Computed values

With DFT-r2SCAN, we obtain for Be$_7$SiN$_6$ (Pmm2) a cell volume per atom of 7.1 Å³ per atom.
Calculations on WN$_2$H (P3m1) with rev-vdW-DF2 yield a cell volume per atom of 9.9 Å³ per atom.